{"compound": "Mg6LaCu2", "space_group": "P4/mmm", "system": "neutral Mg vacancy (site 3 of 3), 72-atom cell, from the pure elements", "method": "PBEsol", "remark": "doubtful", "defect formation energy [eV]": 1.1}
{"compound": "CdCsN3O6", "space_group": "R3, No. 146", "system": "neutral hydrogen interstitial, periodic cell with 33 atoms", "method": "PBEsol", "total spin magnetic moment of the cell [μB]": 1, "largest single-site spin moment (m_max) [μB]": 0.302}
{"compound": "ordered Cu2GeTe2.5Se0.5", "space_group": "P1, No. 1", "method": "MACE-MPA-0 (machine-learned potential)", "compression modulus [GPa]": 44}
{"compound": "eulytite (bismuth orthosilicate)", "system": "substitutional copper on the silicon site, 1-in-6 replacement", "method": "r2SCAN", "total spin magnetic moment of the cell [μB]": 1, "largest single-site spin moment (m_max) [μB]": 0.128}